Simulation summary

## CsAgF6 (space group R-3, #148)
r2SCAN+rVV10 results
reaction energy for F2 evolution: 0.77 eV per molecule
first-step weight loss due to F2 release: 10.7 %

## AgBaF6 (space group C2/m)
DFT (r2SCAN) results
reaction energy for F2 evolution: 0.77 eV per molecule
first-step weight loss due to F2 release: 5.3 %

## Fr2RbCoF6 (space group Fm-3m, #225)
r2SCAN+U results
reaction energy for F2 evolution: 5.36 eV per molecule
first-step weight loss due to F2 release: 2.7 %

## CdPdF6 (space group R-3)
DFT (r2SCAN) results
reaction energy for F2 evolution: 3.03 eV per molecule
first-step weight loss due to F2 release: 5.7 %

## CaFeF5 (space group C2/c)
r2SCAN+U results
remark: the crystal is unstable
reaction energy for F2 evolution: 5.65 eV per molecule

## MnF4 (space group Cmce)
r2SCAN+U results
reaction energy for F2 evolution: 2.15 eV per molecule
first-step weight loss due to F2 release: 14.5 %

## RaFeF6 (space group C2/m, #12)
r2SCAN+U results
reaction energy for F2 evolution: 1.82 eV per molecule
first-step weight loss due to F2 release: 4.8 %

## KAgF4 (space group I4/mcm, #140)
DFT (r2SCAN) results
reaction energy for F2 evolution: 2.67 eV per molecule
first-step weight loss due to F2 release: 8.5 %

## LiBiF6 (space group R-3, #148)
DFT (r2SCAN) results
reaction energy for F2 evolution: 2.05 eV per molecule
first-step weight loss due to F2 release: 11.5 %

## BaSrPdF6 (space group Aea2)
DFT (r2SCAN) results
reaction energy for F2 evolution: 4.34 eV per molecule
first-step weight loss due to F2 release: 4.3 %

## Rb2CuF6 (space group I4/mmm, #139)
DFT (r2SCAN) results
reaction energy for F2 evolution: 0.73 eV per molecule
first-step weight loss due to F2 release: 5.5 %

## CsAgGeF6 (space group P312, #149)
DFT (r2SCAN) results
reaction energy for F2 evolution: 5.23 eV per molecule
first-step weight loss due to F2 release: 4.4 %